Simulation summary

## rhombohedral indium oxide (In₆O) [R3̄m, #166], F substitutional on O (FO), 1-in-4 replacement
DFT-HSE06 results
remark: doubtful
electronic DOS in a window of about ±0.4 eV centered on the Fermi energy: 0.333 states/eV per atom

## fcc Fe, substitutional Cd (CdFe), 1-in-27 replacement
DFT-PBEsol results
remark: doubtful
electronic DOS in a window of about ±0.4 eV centered on the Fermi energy: 1.360 states/eV per atom
electron spin polarization in an energy window around EF: 2.40 %
net μ_spin per cell: 8.005 Bohr magnetons
highest spin magnetic moment among all atomic sites: 1.340 Bohr magnetons

## Mo2GaC MAX phase [P63/mmc], Mg substituting for Ga, 1 in 8
DFT-r2SCAN results
unit cell dimension a: 3.050 Å
lattice constant c: 13.23 Å
⟨dNN⟩ (dopant site, 12-fold coordination): 2.953 Å
relative change in volume per atom: 0.368 %

## monoclinic zirconium titanium nitride (Zr₂Ti₂N₃) [C2/m, #12], (110) surface, film thickness 9.0 Å
DFT-HSE06 results
electronic DOS in a window of about ±0.2 eV centered on the Fermi energy: 0.351 states/eV per atom

## monoclinic Mg₂Ge₂SbAs₂P [C2, #5]
MS2 results
formation energy: -0.27 eV/atom

## orthorhombic lithium ruthenium oxide (LiRuO₃) [Pnma, #62], (001) surface, film thickness 7.5 Å
DFT-r2SCAN results
surface energy σ: 1.09 J/m²

## tetragonal vanadium molybdenum germanide (VMo₄Ge₃) [I4/mcm, #140]
DFT-r2SCAN results
electronic DOS in a window of about ±0.4 eV centered on the Fermi energy: 0.585 states/eV per atom

## ζ-Sn₃Cu₁₀ [P6₃/m, #176], Au substitutional on Cu (AuCu) (site 1 of 4), 1-in-20 replacement
DFT-HSE06 results
electronic DOS in a window of about ±0.4 eV centered on the Fermi energy: 0.180 states/eV per atom

## hexagonal intermetallic Ti₃Al [P6₃/mmc, #194], Ir substitutional on Al (IrAl), 1-in-6 replacement
rev-vdW-DF2 results
remark: doubtful: it includes the strain energy of another functional's geometry
energy of substitution: -0.04 eV

## Nb4Mo3Cr [P4/mmm], Zr substituting for Nb (8-fold site), 1 in 16
DFT-PBEsol results
electronic DOS in a window of about ±0.4 eV centered on the Fermi energy: 0.827 states/eV per atom

## tetragonal intermetallic CrRh₈ [I4/mmm, #139]
PBEsol+DMFT results
calculated electronic band gap: 0.00 eV

## Fe5Ni7 [Cmmm]
OFR2 results
total magnetic moment per atom: 1.45 Bohr magnetons per atom